First-principles data

According to r2SCAN+D3(BJ), C10H2F4O2S (space group P-1) (at 4 GPa) (remark: without LO-TO splitting) has a highest zone-center phonon frequency of 3339 cm-1. At the DFT (PBEsol) level, ordered Hf1.5Zr0.5InC (space group P-3m1) (ordered, space group P-3m1, 0% unlike pairs) shows a formation energy of -0.78 eV/atom.